Computed values

r²SCAN+rVV10 run on tetragonal As4Ga2MgSi (P-42m, tetragonal) finished: volume = 22.9 Å³/atom
the RPA on formation and cohesion (on r²SCAN's orbitals) run on orthorhombic B3CoTiW2 (Cmcm, orthorhombic) finished: cohesive energy by the RPA = 6.65 eV per atom
DFT-r2SCAN run on orthorhombic CsGe4K6NaSi4 (Pbca, orthorhombic) finished: density = 2.53 g/cm³, energy above competing phases = 0 meV/atom, cohesive energy = 2.80 eV/atom
DFT-r2SCAN run on orthorhombic Ge3La3Sc (Pnma, orthorhombic) finished: formation energy = -0.87 eV/atom
DFT-r2SCAN run on (10-12)-oriented hexagonal AlGaLa surface (P-6m2, hexagonal) finished: surface energy = 1.25 J/m2
DFT-r2SCAN run on orthorhombic CoPd5Si3 (Amm2, orthorhombic) (remark: the magnetic order is undecided) finished: magnetic moment = 0.00 μB/atom
DFT-r2SCAN run on tetragonal O4Zn2Zr (P4122, tetragonal) finished: volume = 11.8 Å³/atom
r²SCAN+rVV10 run on MoMnSb2 (Cm) (remark: the magnetic order is undecided) finished: largest atomic moment = 3.90 μB, magnetisation = 0.49 T, size of the spin polarisation at Fermi level = 1 %, lead of parallel spins over the best other order = 0.0 meV per magnetic atom
DFT-r2SCAN run on (013)-oriented orthorhombic Fe2Ni surface (Pnma, orthorhombic) finished: work function = 4.91 eV
r²SCAN+rVV10 run on monoclinic BaMgSe6Sn2 (P21/c, monoclinic) finished: theoretical band gap = 1.65 eV
B3LYP run on beta-TaON (P21/c) finished: formation energy = -2.11 eV/atom
DFT-r2SCAN run on monoclinic Ba3FeN4Ti (P21/m, monoclinic) finished: largest atomic moment = 2.72 μB, magnetisation = 0.00 T, lead of parallel spins over the best other order = -31 meV per magnetic atom
r²SCAN+rVV10 run on CsCl-type rubidium chloride finished: shear modulus = 14 GPa, Young's modulus = 36 GPa [experiment: RbCl (NaCl structure, Fm-3m): Young's modulus = 19.73 GPa (polycrystal, 298 K, Voigt-Reuss-Hill average of single-crystal constants, from single-crystal elastic constants); RbCl (rock salt, Fm-3m): shear modulus = 7.75 GPa (298 K, Hill average of single-crystal elastic constants, ultrasonic pulse)]
DFT-r2SCAN run on (100)-oriented tetragonal AsGaMn2O3Sr surface (I4mm, tetragonal) finished: surface energy = 0.75 J/m2
DFT-r2SCAN run on (21-30)-oriented wurtzite beryllium telluride surface finished: surface energy = 0.41 J/m2
DFT-r2SCAN run on tetragonal CrFeLaMnN4 (I-4, tetragonal) finished: formation energy = -0.73 eV/atom